CuZn<sub>2</sub>GaTe<sub>4</sub> (space group I-42m) / Boltzmann equation in the hybrid HSE06 / share of the lattice thermal conductivity that is tunnelling between modes at 300 K by the Boltzmann equation in HSE06: 1.26 % / ratio of the best direction's lattice thermal conductivity to the worst's at 300 K by the Boltzmann equation in HSE06: 1.04 / lattice thermal conductivity in its worst direction at 300 K by the Boltzmann equation in HSE06: 10.51 W/(m K) / mean width of the phonons, as a share of their frequency, at 300 K by the Boltzmann equation in HSE06: 1.06 % / mean lattice thermal conductivity at 300 K by the Boltzmann equation in HSE06: 10.67 W/(m K) / mean lattice thermal conductivity in HSE06 at 300 K in grains of 20 nm: 2.2 W/(m K)
BaIn<sub>2</sub>P<sub>2</sub> (space group P2<sub>1</sub>/m) / Boltzmann equation in the hybrid HSE06 / share of the lattice thermal conductivity that is tunnelling between modes at 300 K by the Boltzmann equation in HSE06: 4.89 % / ratio of the best direction's lattice thermal conductivity to the worst's at 300 K by the Boltzmann equation in HSE06: 3.10 / lattice thermal conductivity in its worst direction at 300 K by the Boltzmann equation in HSE06: 1.36 W/(m K) / mean width of the phonons, as a share of their frequency, at 300 K by the Boltzmann equation in HSE06: 1.12 % / mean lattice thermal conductivity in HSE06 at 300 K: 2.6 W/(m K)
double perovskite Ca<sub>2</sub>ScNbO<sub>6</sub> / Boltzmann equation in the hybrid HSE06 / share of the lattice thermal conductivity that is tunnelling between modes at 300 K by the Boltzmann equation in HSE06: 15.31 % / ratio of the best direction's lattice thermal conductivity to the worst's at 300 K by the Boltzmann equation in HSE06: 1.10 / lattice thermal conductivity in its worst direction at 300 K by the Boltzmann equation in HSE06: 4.62 W/(m K) / mean width of the phonons, as a share of their frequency, in HSE06 at 300 K: 2.5 % / mean lattice thermal conductivity at 300 K by the Boltzmann equation in HSE06: 4.85 W/(m K)
delafossite YCuO<sub>2</sub> (space group R-3m) / Boltzmann equation in the hybrid HSE06 / share of the lattice thermal conductivity that is tunnelling between modes at 300 K by the Boltzmann equation in HSE06: 0.00 % / ratio of the lattice thermal conductivity in HSE06 at 300 K in the best direction to that in the worst: 1.67 / lattice thermal conductivity in HSE06 at 300 K in the worst direction: 22.05 W/(m K) / mean width of the phonons, as a share of their frequency, in HSE06 at 300 K: 1.5 %
Ca2Ru3O8 (space group C2/m) / Boltzmann equation in the hybrid HSE06 / share of the lattice thermal conductivity that is tunnelling between modes at 300 K by the Boltzmann equation in HSE06: 2.74 % / mean width of the phonons, as a share of their frequency, in HSE06 at 300 K: 1.1 %
ordered ZnSn<sub>0.5</sub>Ge<sub>0.5</sub>P<sub>2</sub> (space group I-4) / Boltzmann equation in the hybrid HSE06 / share of the lattice thermal conductivity that is tunnelling between modes at 300 K by the Boltzmann equation in HSE06: 0.24 % / ratio of the lattice thermal conductivity in HSE06 at 300 K in the best direction to that in the worst: 1.01 / lattice thermal conductivity in HSE06 at 300 K in the worst direction: 32.85 W/(m K) / mean width of the phonons, as a share of their frequency, in HSE06 at 300 K: 0.6 % / mean lattice thermal conductivity at 300 K by the Boltzmann equation in HSE06: 33.00 W/(m K)
SrSiO<sub>3</sub> (space group P-1) / Boltzmann equation in the hybrid HSE06 / share of the lattice thermal conductivity that is tunnelling between modes at 300 K by the Boltzmann equation in HSE06: 14.57 % / ratio of the best direction's lattice thermal conductivity to the worst's at 300 K by the Boltzmann equation in HSE06: 1.67 / lattice thermal conductivity in its worst direction at 300 K by the Boltzmann equation in HSE06: 1.69 W/(m K) / mean width of the phonons, as a share of their frequency, in HSE06 at 300 K: 2.3 % / mean lattice thermal conductivity at 300 K by the Boltzmann equation in HSE06: 2.17 W/(m K)
CdSnSbP (space group Cc) / Boltzmann equation in the hybrid HSE06 / share of the lattice thermal conductivity that is tunnelling between modes at 300 K by the Boltzmann equation in HSE06: 0.63 % / ratio of the best direction's lattice thermal conductivity to the worst's at 300 K by the Boltzmann equation in HSE06: 1.17 / lattice thermal conductivity in its worst direction at 300 K by the Boltzmann equation in HSE06: 6.53 W/(m K) / mean width of the phonons, as a share of their frequency, in HSE06 at 300 K: 0.9 % / mean lattice thermal conductivity in HSE06 at 300 K: 7.02 W/(m K)
CaAlO(BO3) (space group Ccc2) / Boltzmann equation in the hybrid HSE06 / share of the lattice thermal conductivity that is tunnelling between modes at 300 K by the Boltzmann equation in HSE06: 12.77 % / ratio of the best direction's lattice thermal conductivity to the worst's at 300 K by the Boltzmann equation in HSE06: 1.54 / lattice thermal conductivity in its worst direction at 300 K by the Boltzmann equation in HSE06: 2.97 W/(m K) / mean width of the phonons, as a share of their frequency, at 300 K by the Boltzmann equation in HSE06: 2.11 % / mean lattice thermal conductivity in HSE06 at 300 K: 3.75 W/(m K)
half-Heusler TiPtSn (space group F-43m) / Boltzmann equation in the hybrid HSE06 / share of the lattice thermal conductivity that is tunnelling between modes at 300 K by the Boltzmann equation in HSE06: 0.40 % / ratio of the best direction's lattice thermal conductivity to the worst's at 300 K by the Boltzmann equation in HSE06: 1.00 / lattice thermal conductivity in its worst direction at 300 K by the Boltzmann equation in HSE06: 19.94 W/(m K) / mean width of the phonons, as a share of their frequency, at 300 K by the Boltzmann equation in HSE06: 0.53 % / mean lattice thermal conductivity in HSE06 at 300 K: 19.94 W/(m K)
Ga<sub>2</sub>V<sub>3</sub>O<sub>8</sub> (space group C2/c) / Boltzmann equation in the hybrid HSE06 / share of the lattice thermal conductivity that is tunnelling between modes at 300 K by the Boltzmann equation in HSE06: 2.12 % / mean width of the phonons, as a share of their frequency, at 300 K by the Boltzmann equation in HSE06: 1.04 %
Al<sub>4</sub>SiO<sub>8</sub> (space group C2/m) / Boltzmann equation in the hybrid HSE06 / share of the lattice thermal conductivity that is tunnelling between modes at 300 K by the Boltzmann equation in HSE06: 1.94 % / ratio of the best direction's lattice thermal conductivity to the worst's at 300 K by the Boltzmann equation in HSE06: 2.48 / lattice thermal conductivity in HSE06 at 300 K in the worst direction: 17.2 W/(m K) / mean width of the phonons, as a share of their frequency, at 300 K by the Boltzmann equation in HSE06: 1.00 % / mean lattice thermal conductivity at 300 K by the Boltzmann equation in HSE06: 28.22 W/(m K)
Ba2Hf7O16 (space group R-3) / Boltzmann equation in the hybrid HSE06 / share of the lattice thermal conductivity that is tunnelling between modes at 300 K by the Boltzmann equation in HSE06: 14.29 % / ratio of the best direction's lattice thermal conductivity to the worst's at 300 K by the Boltzmann equation in HSE06: 1.48 / lattice thermal conductivity in HSE06 at 300 K in the worst direction: 3.99 W/(m K) / mean width of the phonons, as a share of their frequency, at 300 K by the Boltzmann equation in HSE06: 2.74 % / mean lattice thermal conductivity at 300 K by the Boltzmann equation in HSE06: 4.62 W/(m K)
CdZn2Te3 (space group Cc) / Boltzmann equation in the hybrid HSE06 / share of the lattice thermal conductivity that is tunnelling between modes at 300 K by the Boltzmann equation in HSE06: 1.78 % / ratio of the best direction's lattice thermal conductivity to the worst's at 300 K by the Boltzmann equation in HSE06: 1.14 / lattice thermal conductivity in its worst direction at 300 K by the Boltzmann equation in HSE06: 5.98 W/(m K) / mean width of the phonons, as a share of their frequency, at 300 K by the Boltzmann equation in HSE06: 1.12 % / mean lattice thermal conductivity at 300 K by the Boltzmann equation in HSE06: 6.39 W/(m K) / mean lattice thermal conductivity in HSE06 at 300 K in grains of 20 nm: 1.44 W/(m K)
Y<sub>2</sub>O<sub>2</sub>(O<sub>2</sub>) (space group C2/m) / Boltzmann equation in the hybrid HSE06 / share of the lattice thermal conductivity that is tunnelling between modes at 300 K by the Boltzmann equation in HSE06: 1.16 % / ratio of the best direction's lattice thermal conductivity to the worst's at 300 K by the Boltzmann equation in HSE06: 1.18 / lattice thermal conductivity in HSE06 at 300 K in the worst direction: 15.11 W/(m K) / mean width of the phonons, as a share of their frequency, at 300 K by the Boltzmann equation in HSE06: 1.23 % / mean lattice thermal conductivity at 300 K by the Boltzmann equation in HSE06: 16.93 W/(m K)
Ca<sub>2</sub>Sn<sub>3</sub>O<sub>8</sub> (space group P6<sub>3</sub>mc) / Boltzmann equation in the hybrid HSE06 / share of the lattice thermal conductivity that is tunnelling between modes at 300 K by the Boltzmann equation in HSE06: 5.15 % / ratio of the lattice thermal conductivity in HSE06 at 300 K in the best direction to that in the worst: 1.86 / lattice thermal conductivity in HSE06 at 300 K in the worst direction: 4.71 W/(m K) / mean width of the phonons, as a share of their frequency, in HSE06 at 300 K: 1.5 % / mean lattice thermal conductivity at 300 K by the Boltzmann equation in HSE06: 7.42 W/(m K)
AgZn<sub>2</sub>GaSe<sub>4</sub> (space group I-42m) / Boltzmann equation in the hybrid HSE06 / share of the lattice thermal conductivity that is tunnelling between modes at 300 K by the Boltzmann equation in HSE06: 2.98 % / ratio of the best direction's lattice thermal conductivity to the worst's at 300 K by the Boltzmann equation in HSE06: 1.01 / lattice thermal conductivity in its worst direction at 300 K by the Boltzmann equation in HSE06: 3.61 W/(m K) / mean width of the phonons, as a share of their frequency, at 300 K by the Boltzmann equation in HSE06: 1.88 % / mean lattice thermal conductivity in HSE06 at 300 K: 3.65 W/(m K)
stannite-type Cu<sub>2</sub>FeGeSe<sub>4</sub> / Boltzmann equation in the hybrid HSE06 / share of the lattice thermal conductivity that is tunnelling between modes at 300 K by the Boltzmann equation in HSE06: 2.12 % / mean width of the phonons, as a share of their frequency, at 300 K by the Boltzmann equation in HSE06: 2.20 %
LuMoO<sub>4</sub> (space group C2/c) / Boltzmann equation in the hybrid HSE06 / share of the lattice thermal conductivity that is tunnelling between modes at 300 K by the Boltzmann equation in HSE06: 6.43 % / mean width of the phonons, as a share of their frequency, at 300 K by the Boltzmann equation in HSE06: 2.19 %
LiCaBi (space group Pnma) / Boltzmann equation in the hybrid HSE06 / share of the lattice thermal conductivity that is tunnelling between modes at 300 K by the Boltzmann equation in HSE06: 3.00 % / ratio of the best direction's lattice thermal conductivity to the worst's at 300 K by the Boltzmann equation in HSE06: 1.41 / lattice thermal conductivity in its worst direction at 300 K by the Boltzmann equation in HSE06: 2.41 W/(m K) / mean width of the phonons, as a share of their frequency, at 300 K by the Boltzmann equation in HSE06: 1.70 % / mean lattice thermal conductivity in HSE06 at 300 K: 3.03 W/(m K)
monoclinic ScOF (space group P2<sub>1</sub>/c) / Boltzmann equation in the hybrid HSE06 / share of the lattice thermal conductivity that is tunnelling between modes at 300 K by the Boltzmann equation in HSE06: 8.06 % / ratio of the best direction's lattice thermal conductivity to the worst's at 300 K by the Boltzmann equation in HSE06: 1.51 / lattice thermal conductivity in its worst direction at 300 K by the Boltzmann equation in HSE06: 5.81 W/(m K) / mean width of the phonons, as a share of their frequency, at 300 K by the Boltzmann equation in HSE06: 2.10 % / mean lattice thermal conductivity at 300 K by the Boltzmann equation in HSE06: 7.30 W/(m K) / mean lattice thermal conductivity in HSE06 at 300 K in grains of 20 nm: 4.66 W/(m K)
ordered Sr<sub>0.25</sub>Ca<sub>0.75</sub>O (space group Pm-3m) / Boltzmann equation in the hybrid HSE06 / share of the lattice thermal conductivity that is tunnelling between modes at 300 K by the Boltzmann equation in HSE06: 3.70 % / ratio of the best direction's lattice thermal conductivity to the worst's at 300 K by the Boltzmann equation in HSE06: 1.00 / lattice thermal conductivity in its worst direction at 300 K by the Boltzmann equation in HSE06: 10.50 W/(m K) / mean width of the phonons, as a share of their frequency, at 300 K by the Boltzmann equation in HSE06: 2.93 % / mean lattice thermal conductivity at 300 K by the Boltzmann equation in HSE06: 10.50 W/(m K) / mean lattice thermal conductivity in HSE06 at 300 K in grains of 20 nm: 3.78 W/(m K)
Ca4CrN4 (space group Pnma) / Boltzmann equation in the hybrid HSE06 / share of the lattice thermal conductivity that is tunnelling between modes at 300 K by the Boltzmann equation in HSE06: 14.41 % / mean width of the phonons, as a share of their frequency, at 300 K by the Boltzmann equation in HSE06: 2.43 % / mean lattice thermal conductivity in HSE06 at 300 K: 3.56 W/(m K)
PtTeO<sub>4</sub> (space group P4<sub>2</sub>/m) / Boltzmann equation in the hybrid HSE06 (remark: relaxed again to a volume 8% larger than its try's) / share of the lattice thermal conductivity that is tunnelling between modes at 300 K by the Boltzmann equation in HSE06: 3.63 % / ratio of the best direction's lattice thermal conductivity to the worst's at 300 K by the Boltzmann equation in HSE06: 1.30 / lattice thermal conductivity in its worst direction at 300 K by the Boltzmann equation in HSE06: 5.22 W/(m K) / mean width of the phonons, as a share of their frequency, in HSE06 at 300 K: 1.9 % / mean lattice thermal conductivity in HSE06 at 300 K: 5.75 W/(m K)